Calculated properties

ωB97M-V//ωB97X-D3(BJ) run on gas-phase bond cleavage in GeI3⁻ yielding GeI2 + I⁻ (remark: not checked against measurements) finished: dissociation energy D_0 = 1.84 eV